Computed values

formula & symmetry & system & functional & remark & result \\
\hline
GaAs & - & chlorine replacing arsenic, total magnetization (μB): 1 for q = +1, 0 for q = 0 & r²SCAN & one charge is never the lowest (negative U); this method missed its lab check & donor level (+/0) above E$_{v}$ 0.73 eV; donor level (+/0) below E$_{c}$ 0.23 eV \\
GaN & - & magnesium replacing gallium neighboring zinc replacing gallium, total magnetization (μB): 1 for q = -1, 0 for q = -2 & HSE06 & the pair isn't bound at some charges & double acceptor level (-/2-) above E$_{v}$ 1.02 eV; double acceptor level (-/2-) below E$_{c}$ 2.19 eV \\
ferroelectric orthorhombic HfO$_{2}$ & - & scandium replacing hafnium neighboring a missing oxygen atom, ground-state configuration in each charge state & DD-r2SCAN & its two charges lie on unlike sites or axes; not checked against measurements & acceptor level (0/-) above E$_{v}$ 4.80 eV; ∂(ε(0/-1) − E$_{VBM}$)/∂P -4 meV/GPa; ∂(E$_{CBM}$ − ε(0/-1))/∂P 15 meV/GPa \\
4H-SiC & - & arsenic replacing silicon neighboring the nitrogen interstitial, ground-state configuration in each charge state & r²SCAN & the pair may not be bound; one charge would lose its carrier to a band; not checked against measurements & double donor level (2+/+) above E$_{v}$ -0.18 eV; ∂(ε(+2/+1) − E$_{VBM}$)/∂P 2 meV/GPa; ∂(E$_{CBM}$ − ε(+2/+1))/∂P 0 meV/GPa \\
ordered In$_{0.5}$Al$_{0.5}$P & P$\bar{4}$m2, tetragonal & rhenium replacing aluminum & HSE06 & spin-orbit coupling matters here, and is left out; less sure for a partly filled d or f shell & donor level (+/0) above E$_{v}$ 0.71 eV; donor level (+/0) below E$_{c}$ 1.56 eV; acceptor level (0/-) above E$_{v}$ 1.80 eV; acceptor level (0/-) below E$_{c}$ 0.47 eV \\
Al4Sb3As & P-43m & Co on Al's site, an ordered alloy & DD-RSH-CAM & not converged with the cell's size; spin-orbit coupling matters here, and is left out; less sure for a partly filled d or f shell; this method missed its lab check & acceptor level (0/-) above E$_{v}$ 0.07 eV; acceptor level (0/-) below E$_{c}$ 1.40 eV \\
ordered Ga$_{0.75}$Al$_{0.25}$P & P$\bar{4}$3m, cubic & ruthenium replacing gallium, ordered alloy & G₀W₀@r2SCAN + r2SCAN relaxation energies & less sure for a partly filled d or f shell; not converged with the cell's size; not checked against measurements & donor level (+/0) above E$_{v}$ 1.03 eV \\
ZnTe & - & vanadium replacing zinc & HSE06 & spin-orbit coupling matters here, and is left out; less sure for a partly filled d or f shell; a charge may not be stable; this method missed its lab check & acceptor level (0/-) above E$_{v}$ 2.22 eV; acceptor level (0/-) below E$_{c}$ 0.11 eV \\
ordered Hf$_{0.5}$Zr$_{0.5}$O$_{2}$ & Pc, monoclinic & silicon replacing hafnium, total magnetic moment 0 μB for q = 0 and 1 μB for q = -1, metastable configuration at q = -1 & DD-r2SCAN & it has rearranged away from the named sites & acceptor level (0/-) above E$_{v}$ 5.65 eV; acceptor level (0/-) below E$_{c}$ 0.68 eV \\
α-quartz SiO$_{2}$ & - & carbon replacing oxygen neighboring a missing oxygen atom, total magnetization (μB): 1 for q = +1, 2 for q = 0 & HSE06 & the spin is unsure & donor level (+/0) above E$_{v}$ 3.73 eV; donor level (+/0) below E$_{c}$ 4.09 eV \\
β-Si$_{3}$N$_{4}$ & P6$_{3}$/m, hexagonal & hafnium replacing silicon neighboring a missing nitrogen atom, 3-fold Si-coordinated N site, mean distance 1.73 Å, total magnetic moment 0 μB for q = +1 and 1 μB for q = 0 & HISS & this method missed its lab check & donor level (+/0) above E$_{v}$ 2.60 eV; donor level (+/0) below E$_{c}$ 4.03 eV \\
Ge4SeS3 & P-1 & Al on Ge's site, an ordered alloy, on the 2i site with 3 S neighbours at a mean 2.44 Å & DD-RSH-CAM & a charge may not be stable; this method missed its lab check & donor level (+/0) above E$_{v}$ 0.78 eV; donor level (+/0) below E$_{c}$ 0.80 eV; acceptor level (0/-) above E$_{v}$ 0.81 eV; acceptor level (0/-) below E$_{c}$ 0.76 eV \\